First-principles data

r2SCAN meta-GGA predicts that LaSF (P4/nmm) has a hull distance of 0.0 meV per atom, an atomization energy per atom of 6.05 eV/atom and a theoretical density of 5.50 g/cm^3. As measured, LaSF (P4/nmm) has a density of 5.581 g/cm³ (tetragonal PbFCl type, X-ray density).